- Fe₅O₈(100) surface (C2/m), 9.5 Å thick: DFT-HSE06 (remark: doubtful: this k-mesh is coarse for a metal) CBM depth below vacuum 4.0 eV
- Sc2CoNiGa10 (P4/mmm), neutral Ga vacancy (next to 8 Ga and 4 Sc), 28-atom cell: DFT-PBEsol electronic DOS in a window of about ±0.4 eV centered on the Fermi energy 0.351 states/eV per atom
- 2H-WSe2 (P63/mmc), Cu substituting for W, 1 in 8: r2SCAN+rVV10 length of lattice vector a 3.337 Å, lattice parameter c 13.12 Å, mean distance between the dopant and its 6 nearest neighbours 2.523 Å, relative variation of the volume per atom 1.476 %
- Al₂Pd (Fm3̄m): HSEsol electronic DOS in a window of about ±0.4 eV centered on the Fermi energy 0.324 states/eV per atom
- F₆LuY (Fm3̄m), neutral Y self-interstitial, 32 atoms/cell: DFT-PBEsol theoretical max. energy gap near EF 5.079 eV, theoretical energy of the lowest unoccupied state relative to the highest occupied state 0.687 eV
- Cd₂Te₃Zn (P1), vanadium dopant on a Zn site (site 2 of 2), 1 out of 4: DFT-HSE06 (remark: doubtful: it includes the strain energy of another functional's geometry) substitution energy 0.0 eV
- InN₈Sc₃Y₄ (R3m), neutral N monovacancy (site 5 of 8), vs. pure elements, 48 atoms/cell: DFT-r2SCAN defect formation enthalpy ΔHf 3.8 eV
- Mg₂Pd₄YZn (R3̄m), neutral Y-on-Mg antisite defect, 32 atoms/cell: MS-B86bl electronic DOS in a window of about ±0.4 eV centered on the Fermi energy 0.421 states/eV per atom